Computed values

Cs3KH4S4 in R3m by r2SCAN → volume 29.6 Å³ per atom
AuAg2Sn2Sb in R-3m by r2SCAN → formation energy 0.23 eV per atom
PbHgS2 in Pmc2_1, same cell size and shape as CdHgS2 by GW (G0W0@PBEsol) → calculated smallest direct gap 1.424 eV
Ca3SnSe4 in P4/mmm by HSE06 → volume 26.6 Å³ per atom
CsCl-type RhIn in Pm-3m, -1.6% (110) biaxial strain by PET-OMat-S (machine-learned potential) → lowest optical phonon at the zone centre (negative if imaginary) 155.7 cm⁻¹
Na2SrGeI6 in R3 by r²SCAN+D3(BJ) (remark: doubtful: it includes the strain energy of another functional's geometry) → formation energy -1.47 eV per atom
Cd2MnS3 in P6_3mc, (11-20)-plane biaxial strain: +3%, cell clamped out of plane by PBEsol+DMFT (remark: not the ground state) → largest lasting moment of a d shell in the paramagnet 4.838 μB, largest instantaneous moment of a d shell 4.855 μB
SrAuAg in P-6m2 by HSE06 → calculated band gap 0.00 eV